At the r2SCAN+rVV10 level, the reaction Mo(cht)(CO)3 → C10H7MoO3* + H* (by C-H scission; Mo(cht)(CO)3 = tricarbonyl(cycloheptatriene)molybdenum) at a full inhibitor layer of (dimethylamino)trimethylsilane (bound by SiMe3(NMe2) → SiC5H14N* + ½ H2; 2.0 per nm²) on clean tungsten (110) surface (1.48 nm² surface unit cell) (remark: the inhibitors move aside, over an unknown barrier) shows a dTS(C–H), reacting atoms of 1.50 Å, a dTS(H–W), reacting atoms of 1.82 Å and a dTS(C–W), reacting atoms of 2.19 Å.
According to r2SCAN+rVV10, the reaction Hf(NEtMe)4 → C12H31HfN4* + H* (by C-H scission; Hf(NEtMe)4 = tetrakis(ethylmethylamido)hafnium) at a full inhibitor layer of ethanol (bound by EtOH → C2H5O* + ½ H2; 5.7 per nm²), less one molecule per cell, on clean ruthenium (0001) surface (1.57 nm² surface unit cell) has a dTS(C–H), reacting atoms of 1.59 Å, a dTS(H–Ru), reacting atoms of 1.68 Å and a dTS(C–Ru), reacting atoms of 2.27 Å.